Simulation summary

Formula  Space group  Case  Functional  Remark  Result
ordered Ga0.5Al0.5  No. 12  +3% biaxial strain in the (001) plane  LDA  -  mean Fermi velocity 12.96 10⁵ m/s
AgNi  No. 166  -  PBE  -  mean Fermi velocity 2.836 10⁵ m/s; energy relative to the Cmmm structure -39.70 meV/atom
AlAgAu  No. 160  on the lattice of AuAgIn  r²SCAN  doubtful  mean Fermi velocity 9.713 10⁵ m/s
LuAu2  I4/mmm  -  WC  doubtful  mean Fermi velocity 7.236 10⁵ m/s